trigonal InSnCrCl6 (P3); rVV10; mass per unit volume 3.629 g/cm^3; average nearest-neighbor distance 2.502 angstrom; lattice parameter a 6.804 angstrom; length of lattice vector c 5.687 angstrom; mean radius of the first coordination shell around the chlorine site 2.376 angstrom
tetragonal YVS4 (I41/a); hybrid DFT (HSE06); mass per unit volume 3.449 g/cm^3; average nearest-neighbor distance 2.257 angstrom; lattice parameter a 6.069 angstrom; length of lattice vector c 14.02 angstrom; mean radius of the first coordination shell around the sulfur site 2.145 angstrom
TiRuCu (I4mm); DFT (r2SCAN); mass per unit volume 8.520 g/cm^3; average nearest-neighbor distance 2.596 angstrom; lattice parameter a 3.126 angstrom; length of lattice vector c 8.478 angstrom; Ti-site bond length averaged over the 10 nearest neighbours 2.658 angstrom
rhombohedral Au2PSe (R-3m); DFT (r2SCAN); mass per unit volume 11.20 g/cm^3; average nearest-neighbor distance 2.616 angstrom; lattice parameter a 3.732 angstrom; length of lattice vector c 18.59 angstrom; P-site bond length averaged over the 6 nearest neighbours 2.575 angstrom
tetragonal UIn (P4/mmm); DFT (PBEsol); mass per unit volume 13.71 g/cm^3; average nearest-neighbor distance 2.859 angstrom; lattice parameter a 2.859 angstrom; length of lattice vector c 5.227 angstrom; In-site bond length averaged over the 12 nearest neighbours 3.156 angstrom
CH7In3O (P-1); rVV10; mass per unit volume 3.264 g/cm^3; average nearest-neighbor distance 1.661 angstrom; lattice parameter a 5.592 angstrom; b-axis lattice constant 8.130 angstrom; length of lattice vector c 9.350 angstrom; mean radius of the first coordination shell around the indium site 1.805 angstrom
tetragonal CoPt2 (I4/mmm); DFT (PBEsol); mass per unit volume 18.23 g/cm^3; average nearest-neighbor distance 2.597 angstrom; lattice parameter a 2.699 angstrom; length of lattice vector c 11.23 angstrom; Pt-site bond length averaged over the 12 nearest neighbours 2.709 angstrom
rock-salt gallium monotelluride, uniaxial [001] strain of -0.75%; DFT (r2SCAN); mass per unit volume 6.530 g/cm^3; average nearest-neighbor distance 2.908 angstrom; minimum distance from Te to its nearest neighbors 2.908 angstrom; maximum distance from Te to its first-shell neighbors 2.937 angstrom; mean strain normal to the load axis 0.244 %; vs measured: unstrained GaTe (monoclinic, C2/m): density 5.44 g/cm³
Sc6Zn7 (R-3m); DFT (r2SCAN); mass per unit volume 5.128 g/cm^3; average nearest-neighbor distance 2.792 angstrom; lattice parameter a 5.312 angstrom; length of lattice vector c 28.92 angstrom; mean radius of the first coordination shell around the scandium site 3.148 angstrom
monoclinic Ga3AsSeS2 (Cm); r2SCAN+rVV10; mass per unit volume 4.392 g/cm^3; average nearest-neighbor distance 2.463 angstrom; lattice parameter a 6.279 angstrom; b-axis lattice constant 10.03 angstrom; length of lattice vector c 5.749 angstrom; β (conventional cell) 116.9 °
rhombohedral HfNbZrS6 (R3); rVV10; mass per unit volume 4.709 g/cm^3; average nearest-neighbor distance 2.530 angstrom; lattice parameter a 6.212 angstrom; length of lattice vector c 17.57 angstrom; Zr-site bond length averaged over the 6 nearest neighbours 2.585 angstrom
monoclinic ZrSnSe4 (P2/m); r2SCAN+rVV10; mass per unit volume 5.550 g/cm^3; average nearest-neighbor distance 2.693 angstrom; lattice parameter a 6.186 angstrom; b-axis lattice constant 3.801 angstrom; length of lattice vector c 6.695 angstrom; β (conventional cell) 91.88 °
tetragonal MnFe11Co4Pd2Ni2 (I4mm); DFT (PBEsol); mass per unit volume 8.952 g/cm^3; average nearest-neighbor distance 2.443 angstrom; lattice parameter a 3.867 angstrom; length of lattice vector c 30.64 angstrom; Co-site bond length averaged over the 12 nearest neighbours 2.522 angstrom
cubic Li2RhGa (F-43m), (001)-plane biaxial strain: +2.4%; DFT (PBEsol); mass per unit volume 5.785 g/cm^3; average nearest-neighbor distance 2.592 angstrom; minimum distance from Li to its nearest neighbors 2.592 angstrom; maximum distance from Li to its first-shell neighbors 2.592 angstrom; strain along the (001) plane normal -2.799 %
Ir2VAl (Fm-3m); DFT (PBEsol); mass per unit volume 14.04 g/cm^3; average nearest-neighbor distance 2.609 angstrom; lattice parameter a 6.025 angstrom; Ir-site bond length averaged over the 8 nearest neighbours 2.609 angstrom
orthorhombic Fe2Mn5 (Immm); DFT (PBEsol) (remark: doubtful); mass per unit volume 8.860 g/cm^3; average nearest-neighbor distance 2.436 angstrom; lattice parameter a 2.437 angstrom; b-axis lattice constant 3.459 angstrom; length of lattice vector c 17.18 angstrom; Mn-site bond length averaged over the 12 nearest neighbours 2.447 angstrom
V3ZrS8 (R-3m); r2SCAN+D3(BJ); mass per unit volume 3.607 g/cm^3; average nearest-neighbor distance 2.392 angstrom; lattice parameter a 6.705 angstrom; length of lattice vector c 17.75 angstrom; V-site bond length averaged over the 6 nearest neighbours 2.382 angstrom
orthorhombic Ga6AlNSb6 (Imm2); DFT (r2SCAN); mass per unit volume 5.523 g/cm^3; average nearest-neighbor distance 2.450 angstrom; lattice parameter a 4.161 angstrom; b-axis lattice constant 29.57 angstrom; length of lattice vector c 5.815 angstrom; N-site bond length averaged over the 4 nearest neighbours 2.132 angstrom
orthorhombic Ag2InCl5 (Cmcm); DFT (PBEsol); mass per unit volume 4.002 g/cm^3; average nearest-neighbor distance 2.522 angstrom; lattice parameter a 5.231 angstrom; b-axis lattice constant 12.89 angstrom; length of lattice vector c 12.49 angstrom; mean radius of the first coordination shell around the chlorine site 2.609 angstrom
cubic Ta3VC4 (Pm-3m); DFT (r2SCAN); mass per unit volume 12.43 g/cm^3; average nearest-neighbor distance 2.205 angstrom; lattice parameter a 4.410 angstrom; V-site bond length averaged over the 6 nearest neighbours 2.205 angstrom
tetragonal W3NP (I4/mcm); DFT (r2SCAN); mass per unit volume 15.05 g/cm^3; average nearest-neighbor distance 2.154 angstrom; lattice parameter a 5.666 angstrom; length of lattice vector c 8.201 angstrom; W-site bond length averaged over the 2 nearest neighbours 2.091 angstrom
Nb2MoSiGe5 (C2); DFT (r2SCAN); mass per unit volume 8.002 g/cm^3; average nearest-neighbor distance 2.614 angstrom; lattice parameter a 4.881 angstrom; b-axis lattice constant 8.536 angstrom; length of lattice vector c 6.704 angstrom; β (conventional cell) 90.09 °
tetragonal HfTiSn4Al6 (I-42m); DFT (r2SCAN); mass per unit volume 6.047 g/cm^3; average nearest-neighbor distance 2.819 angstrom; lattice parameter a 5.773 angstrom; length of lattice vector c 14.22 angstrom; Sn-site bond length averaged over the 9 nearest neighbours 2.962 angstrom
In2SSeTe (Pm); r2SCAN+D3(BJ); mass per unit volume 5.413 g/cm^3; average nearest-neighbor distance 2.605 angstrom; lattice parameter a 7.060 angstrom; b-axis lattice constant 4.118 angstrom; length of lattice vector c 10.22 angstrom; β (conventional cell) 104.8 °
cubic Zr3Ga (Pm-3m); DFT (r2SCAN); mass per unit volume 6.958 g/cm^3; average nearest-neighbor distance 3.071 angstrom; lattice parameter a 4.344 angstrom; Zr-site bond length averaged over the 12 nearest neighbours 3.071 angstrom
trigonal PdCo2PtSn2 (P3m1); DFT (r2SCAN); mass per unit volume 11.50 g/cm^3; average nearest-neighbor distance 2.606 angstrom; lattice parameter a 4.449 angstrom; length of lattice vector c 5.532 angstrom; mean radius of the first coordination shell around the tin site 2.667 angstrom
tetragonal Yb2NiPdSb2 (P-4m2); DFT (PBEsol); mass per unit volume 9.591 g/cm^3; average nearest-neighbor distance 2.739 angstrom; lattice parameter a 4.504 angstrom; length of lattice vector c 6.440 angstrom; Ni-site bond length averaged over the 8 nearest neighbours 2.733 angstrom
rhombohedral InGa3Al3Sb7 (R3m); DFT (r2SCAN); mass per unit volume 4.973 g/cm^3; average nearest-neighbor distance 2.674 angstrom; lattice parameter a 4.392 angstrom; length of lattice vector c 75.40 angstrom; Sb-site bond length averaged over the 4 nearest neighbours 2.691 angstrom
monoclinic TiPtSn2S8 (P2/m); r2SCAN+D3(BJ); mass per unit volume 4.794 g/cm^3; average nearest-neighbor distance 2.441 angstrom; lattice parameter a 5.772 angstrom; b-axis lattice constant 7.095 angstrom; length of lattice vector c 6.232 angstrom; β (conventional cell) 90.06 °
tetragonal CoPd4Sn5 (P4/mmm); DFT (PBEsol); mass per unit volume 10.24 g/cm^3; average nearest-neighbor distance 2.813 angstrom; lattice parameter a 3.225 angstrom; length of lattice vector c 16.81 angstrom; mean radius of the first coordination shell around the tin site 2.923 angstrom
orthorhombic Ta6W5Al (Immm); DFT (r2SCAN); mass per unit volume 16.73 g/cm^3; average nearest-neighbor distance 2.774 angstrom; lattice parameter a 4.549 angstrom; b-axis lattice constant 6.457 angstrom; length of lattice vector c 13.73 angstrom; Al-site bond length averaged over the 8 nearest neighbours 2.821 angstrom
PbCd2Se2Te (P3m1); DFT (r2SCAN); mass per unit volume 7.443 g/cm^3; lattice parameter a 4.219 angstrom; Cd-site bond length averaged over the 6 nearest neighbours 2.921 angstrom